First-principles data

1. Ru₃TaSc₂ (Cmmm), Mössbauer hyperfine parameters of 99Ru: r2SCAN mean IS (vs. metallic Ru) -0.07 mm/s
2. GaPt₉Hf₂ (P4/mmm): r2SCAN density of states at the Fermi level with spin-orbit coupling 0.36 per eV per atom